Calculated properties

DFT-PBEsol gives GaGeLa (P6̄m2) a mean Fermi velocity of 4.589 10⁵ m/s.